[r²SCAN+rVV10] CuCrSe2 (copper chromium diselenide) (R3m, rhombohedral), element: Cu: avg. E_bind of Cu in the lattice = 0.41 eV atom⁻¹, relative volume increase over the lattice with all copper extracted = 20.4 %, ΔE vs. competing phases (all Cu extracted) = 62 meV atom⁻¹, average binding energy per Cu atom = 0.41 eV, energy above hull (E_hull) of the Cu-free host framework = 62 meV atom⁻¹
[r²SCAN+rVV10] AlRuO4 (C2/m): heat of formation = -2.02 eV atom⁻¹
[PBE against the same mixture] K4NbSb3O12 (R-3m, rhombohedral), compare: mixture: PBE energy relative to the mixture of competing phases = 24 meV atom⁻¹
[PBEsol+DMFT at 600 K] VCl4 (vanadium(IV) chloride) (P2/c, monoclinic), double counting: following, kelvin: 600: magnetic-ion contribution to the states at the poorer edge of that gap = 0.0 %